wurtzite AlN in P63mc, Ge on Al's site next to S on N's site, charge -2, atom: S with 3 Al at 2.20 to 2.25 Å and 1 Ge at 2.32 Å, part of the defect
functional: r2SCAN
QTAIM atomic charge of S in the ground state: -1.58 e